Computed values

Fe2Co2CaBaO7 (#1)
functional: r2SCAN+U
band gap pressure coefficient: -20.5 meV/GPa
calculated band-gap deformation potential dE_g/d ln V: 2.07 eV
calculated rate of change of the minimum vertical gap with the natural logarithm of volume: 1.89 eV
logarithmic derivative of the magnetic moment with respect to volume: 0.11
bulk modulus −V(∂P/∂V): 101 GPa